DFT results

Ba2La2TiNb2O12 [R-3] | DFT (r2SCAN) | E_form: -3.41 eV per atom
NaPbAt3 [Imm2] | r2SCAN+rVV10 | volume: 41.8 Å^3/atom